formula & symmetry & method & result \\
\hline
NdCdPO & R$\bar{3}$m, No. 166 & r2SCAN & minimum Nd–O interatomic distance 2.32 Å; minimum Cd–P interatomic distance 2.55 Å \\
TaMnSi & Pnma, No. 62 & r2SCAN & minimum Mn–Si interatomic distance 2.36 Å; minimum Ta–Si interatomic distance 2.61 Å \\
Na$_{2}$BaP$_{2}$O$_{7}$ & R32, No. 155 & r2SCAN & minimum P–O interatomic distance 1.52 Å; minimum Na–O interatomic distance 2.23 Å; minimum Ba–O interatomic distance 2.70 Å \\
Tutton salt Rb$_{2}$Mn(SO$_{4}$)$_{2}$·6H$_{2}$O & - & r²SCAN+U & minimum H–O interatomic distance 0.98 Å; minimum S–O interatomic distance 1.48 Å; minimum Mn–O interatomic distance 2.14 Å; minimum Rb–O interatomic distance 2.87 Å \\
Ra$_{2}$La$_{2}$MnW$_{2}$O$_{12}$ & R$\bar{3}$m, No. 166 & r²SCAN+U & minimum W–O interatomic distance 1.85 Å; minimum Mn–O interatomic distance 2.10 Å; minimum La–O interatomic distance 2.59 Å; minimum Ra–O interatomic distance 2.90 Å \\
GeSe & Cmcm & r²SCAN+rVV10 & minimum Ge–Se interatomic distance 2.49 Å \\
HfAu2Zn & P4/mmm & r2SCAN & minimum Au–Zn interatomic distance 2.74 Å; minimum Hf–Au interatomic distance 2.93 Å \\
K$_{2}$NaDyF$_{6}$ & I4/m, No. 87 & r2SCAN & minimum Dy–F interatomic distance 2.16 Å; minimum Na–F interatomic distance 2.26 Å; minimum K–F interatomic distance 2.73 Å \\
Sr$_{3}$Pt$_{4}$As$_{4}$ & Immm, No. 71 & r2SCAN & minimum Pt–As interatomic distance 2.44 Å; minimum Sr–Pt interatomic distance 3.19 Å; minimum Sr–As interatomic distance 3.28 Å \\
MgRh$_{3}$B & P6$_{3}$/mmc, No. 194 & r2SCAN & minimum Rh–B interatomic distance 2.07 Å; minimum Mg–Rh interatomic distance 2.81 Å \\
Nb$_{3}$Te$_{4}$S$_{2}$ & C2/m, No. 12 & r²SCAN+rVV10 & minimum Nb–S interatomic distance 2.41 Å; minimum Nb–Te interatomic distance 2.69 Å \\
AuTi₂ZrN & P4/mmm & r2SCAN & minimum Ti–N interatomic distance 2.06 Å; minimum Zr–N interatomic distance 2.23 Å; minimum Zr–Au interatomic distance 2.92 Å \\
La$_{2}$FeGe$_{2}$ & C2/m, No. 12 & r2SCAN & minimum Fe–Ge interatomic distance 2.46 Å; minimum La–Ge interatomic distance 3.06 Å \\
Y$_{3}$Ga$_{3}$Si & Imm2, No. 44 & r2SCAN & minimum Ga–Si interatomic distance 2.38 Å; nearest-neighbour spacing d(Ga–Ga) 2.47 Å; minimum Y–Si interatomic distance 3.00 Å; minimum Y–Ga interatomic distance 3.01 Å \\
Cu$_{6}$AuIn & P$\bar{6}$m2, No. 187 & r2SCAN & nearest-neighbour spacing d(Cu–Cu) 2.54 Å; minimum Cu–Au interatomic distance 2.68 Å; minimum Cu–In interatomic distance 2.68 Å \\
Mg2CoNb2O8 & C2/c & r²SCAN+U & minimum Nb–O interatomic distance 1.82 Å; minimum Mg–O interatomic distance 1.98 Å; minimum Co–O interatomic distance 2.07 Å \\